SrPb4SeS4 (Imm2) was studied in BEEF-vdW, where its formation energy equals -0.96 eV atom⁻¹.
Within HSE, an As dopant on a Ge site (site 1 of 3) in SiGe (P-6m2) (on 1 of 24 sublattice sites) (remark: doubtful: it includes the strain energy of another functional's geometry) is found to have a substitution energy E_sub of 0.57 eV.
Within SevenNet-l3i5 (machine-learned potential), VCrPt6 (P4/mmm) is found to have a cell volume per atom of 15.1 A^3/atom.
Within HSE, SrYAuSe3 (P21/m) is found to have a formation energy of -1.66 eV atom⁻¹.
β-Sr2SiO4 was studied in SCAN0, where its computed maximum bandgap in the neighbourhood of the Fermi energy equals 7.456 eV and its computed energy gap between occupied and unoccupied states equals 7.456 eV.
Li3Ca3Zn5Sn (Imm2) was studied in AM05 (remark: doubtful: the cell and its end members may not have kept one structure), where its E_mix (ref. Ca6Zn5Sn and Li6Zn5Sn, both Immm) equals 64.70 meV/atom.
YScAs (P4/nmm) was studied in HSE, where its computed bandgap equals 0.00 eV.
A neutral S-site vacancy (site 6 of 6) in a sheet of TaSn3S6Se2 (calculated in a cell of 36 atoms) was studied in r²SCAN, where its mean density of states in a window of roughly ±0.4 eV centred on EF equals 0.231 states/eV per atom.